With HSE06, we obtain for CoTl₅Cl₈ (No. 119) a theoretical E_g of 1.16 eV.

With HSE06, we obtain for C₈H₁₂Br₂O (No. 2) a theoretical E_g of 5.87 eV.

Calculations on ZnSr₂GeN (No. 11) with r2SCAN yield a theoretical E_g of 0.00 eV.

With HSE06, we obtain for Ba2LaAlSe5 (Cmc21) a theoretical E_g of 2.44 eV.

With HSE06, we obtain for NiBiSr₂O₆ (No. 87) a theoretical E_g of 0.87 eV.

With r2SCAN+U, we obtain for NbFe₂Sr₃O₉ (No. 164) a theoretical E_g of 0.00 eV.

With HSE06, we obtain for C₉H₁₃NO₆ (No. 4) a theoretical E_g of 7.04 eV.

Calculations on Nb₄Sr₂Li₂O₁₃ (No. 139) with r2SCAN yield a theoretical E_g of 1.99 eV.

With HSE06, we obtain for Pb₂AgNaCl₆ (No. 146) a theoretical E_g of 4.67 eV.

With HSE06, we obtain for AlNiBi₂O₆ (No. 146) a theoretical E_g of 0.94 eV.

With r2SCAN+U, we obtain for V₄OF₁₁ (No. 1) a theoretical E_g of 0.76 eV.

Calculations on Tl₂KBrF₂ (No. 11) with HSE06 yield a theoretical E_g of 3.49 eV.

Calculations on Tl4PaU3S12 (Im-3m) with r2SCAN+rVV10 yield a theoretical E_g of 1.08 eV.

Calculations on AmLiSe₂ (No. 166) with r2SCAN yield a theoretical E_g of 0.00 eV.

Calculations on HgK₂Rb₂P₂ (No. 166) with r2SCAN+rVV10 yield a theoretical E_g of 1.09 eV.

Calculations on AgNa₂SbCl₈ (No. 10) with HSE06 yield a theoretical E_g of 0.91 eV.

With HSE06, we obtain for VSb₃P₆O₂₄ (No. 1) a theoretical E_g of 2.69 eV.

With r2SCAN, we obtain for NaZnAsO₄·2H₂O (No. 2) a theoretical E_g of 3.96 eV.

Calculations on MnBi₃Ba₄O₁₂ (No. 229) with HSE06 yield a theoretical E_g of 0.00 eV.

With r2SCAN, we obtain for TlBiF6 (P-31c) a theoretical E_g of 2.99 eV.

Calculations on YDyTb₂N₄ (No. 10) with HSE06 (remark: 4f levels left out) yield a theoretical E_g of 0.88 eV.

With HSE06, we obtain for NiKCl₃ (No. 185) a theoretical E_g of 4.47 eV.

With HSE06, we obtain for Ag₂Nb₂P₆O₂₁ (No. 176) a theoretical E_g of 2.60 eV.

Calculations on Ba3NiRuIrO9 (P-3m1) with HSE06 yield a theoretical E_g of 1.09 eV.

Calculations on SrMoO3 (Ibam) with HSE06 yield a theoretical E_g of 1.17 eV.

With HSE06, we obtain for Rb2BaNpS4 (P2/m) a theoretical E_g of 2.20 eV.

Calculations on SnAs4Te7 (P-3m1) with GW (G0W0 from HSE06) yield a theoretical E_g of 0.50 eV.

With r2SCAN+rVV10, we obtain for NbBaTlSe₄ (No. 11) a theoretical E_g of 1.95 eV.

With r2SCAN+rVV10, we obtain for InRbS₂ (No. 15) a theoretical E_g of 2.69 eV.

Calculations on Cr₄MgSe₈ (No. 216) with HSE06 yield a theoretical E_g of 0.00 eV.

With HSE06, we obtain for Rb2CdPuSe4 (P2/m) a theoretical E_g of 1.15 eV.

Calculations on monoclinic Cr₃S₄ with HSE06 yield a theoretical E_g of 0.15 eV.